| Formula | Space group | Case | Method | Formation energy [eV] |
|---|---|---|---|---|
| MgNi4Zn | F-43m | neutral Ni-on-Zn antisite, 24-atom cell, from the pure elements | PET-OMat-S (machine-learned potential) | 0.72 |
| NbSe$_{2}$I$_{2}$ | - | neutral Nb vacancy (V$_{\mathrm{Nb}}$) in a sheet, 30-atom supercell, referenced to the pure elements | r2SCAN | 4.63 |